r2SCAN+U gives Co2Sr4O7 (#12) an atomic volume of 14 Å^3/atom.
r2SCAN+U predicts that CrNiKF6 (#74) has a formation enthalpy of -2.8 eV per atom.
r2SCAN predicts that FeCoSi (Pnma) (no spin) has a density of 7.67 g/cc, a cohesive energy E_c of 4.80 eV per atom and a density of states at the Fermi level of 0.748 per eV per atom.
r2SCAN gives Bi4Ni5Th6Sb4 (#82) a density of 10.99 g/cc, an E_hull (compound itself excluded from the hull) of -2 meV atom⁻¹ and a cohesive energy E_c of 5.00 eV per atom.
r2SCAN+U predicts that BiCoF6 (P2/c) has a maximum local magnetic moment of 3.10 μB, a saturation magnetic polarisation J_s of 0.00 T and a ferromagnetic stabilization energy relative to the lowest competing magnetic order of -14 meV per magnetic atom.
r2SCAN predicts that Zr2RuCu (Fm-3m) has a theoretical band gap of 0.0 eV.
r2SCAN gives BaLiSb (#194) a density of 4.58 g/cc and a cohesive energy E_c of 3.20 eV per atom.
r2SCAN+rVV10 predicts that ordered Cs0.5Li0.5Cl (#119) has an atomic volume of 27 Å^3/atom.
r2SCAN predicts that PuNa2F6 (#147) has an atomic volume of 13 Å^3/atom.
PBE predicts that CdB2S4 (#82) has an atomic volume of 17 Å^3/atom.
r2SCAN gives PtPd2Fe3 (#47) a maximum local magnetic moment of 3.48 μB, a saturation magnetic polarisation J_s of 1.45 T, an absolute spin polarisation at the Fermi level of 64 % and a ferromagnetic stabilization energy relative to the lowest competing magnetic order of 36 meV per magnetic atom.
r2SCAN predicts that strontium tetraborate (#42) has an incompressibility of 164 GPa.